First-principles data

We ran r2SCAN+rVV10 on Mo<sub>2</sub>NbTe<sub>4</sub>Se<sub>2</sub> in R3m and found that its states at the Fermi level per eV per atom of its element (Nb 4d) is 0.81, its states at the Fermi level per eV per atom of its element (Mo 4d) is 0.41, its states at the Fermi level per eV per atom of its element (Te 5s) is 0.008, its states at the Fermi level per eV per atom of its element (Te 5p) is 0.091 and its states at the Fermi level per eV per atom of its element (Se 4p) is 0.12.
We ran DFT-r2SCAN on Fe<sub>2</sub>Ba<sub>2</sub>Ge<sub>2</sub>N in C2/m and found that its states at the Fermi level per eV per atom of its element (Ba 5d) is 0.27, its states at the Fermi level per eV per atom of its element (Fe 3d) is 0.48, its states at the Fermi level per eV per atom of its element (Ge 4s) is 0.011, its states at the Fermi level per eV per atom of its element (Ge 4p) is 0.46 and its states at the Fermi level per eV per atom of its element (N 2p) is 0.12.